With r2SCAN, we obtain for Tm2Cu2In (space group P4/mbm) a mean phonon frequency (Tm) of 92 cm-1, a mean phonon frequency (Cu) of 137 cm-1 and a mean phonon frequency (In) of 98 cm-1.

With r²SCAN+rVV10, we obtain for ScYBa$_{2}$S$_{5}$ (space group Cmc2$_{1}$) a mean phonon frequency (Ba) of 92 cm-1, a mean phonon frequency (Y) of 144 cm-1, a mean phonon frequency (Sc) of 222 cm-1 and a mean phonon frequency (S) of 217 cm-1.

Calculations on ThMnSe$_{3}$ (space group Cmcm) with r2SCAN yield a mean phonon frequency (Mn) of 122 cm-1, a mean phonon frequency (Th) of 92 cm-1 and a mean phonon frequency (Se) of 138 cm-1.

Calculations on Mo$_{2}$FeCsO$_{8}$ (space group P$\bar{3}$) with r²SCAN+U yield a mean phonon frequency (Cs) of 57 cm-1, a mean phonon frequency (Fe) of 241 cm-1, a mean phonon frequency (Mo) of 297 cm-1 and a mean phonon frequency (O) of 426 cm-1.

Calculations on verneite (Al$_{2}$Ca$_{3}$Na$_{2}$F$_{14}$) with r2SCAN yield a mean phonon frequency (Na) of 169 cm-1, a mean phonon frequency (Ca) of 231 cm-1, a mean phonon frequency (Al) of 470 cm-1 and a mean phonon frequency (F) of 307 cm-1.

With r2SCAN, we obtain for Ta$_{15}$Ba$_{2}$O$_{32}$ (space group R$\bar{3}$) a mean phonon frequency (Ba) of 70 cm-1, a mean phonon frequency (Ta) of 177 cm-1 and a mean phonon frequency (O) of 446 cm-1.

Calculations on RhF$_{4}$ (space group P2$_{1}$/c) with r²SCAN+rVV10 yield a mean phonon frequency (Rh) of 264 cm-1 and a mean phonon frequency (F) of 338 cm-1.

With r2SCAN, we obtain for orthorhombic-I HfO$_{2}$ (space group Pbca) a mean phonon frequency (Hf) of 166 cm-1 and a mean phonon frequency (O) of 470 cm-1.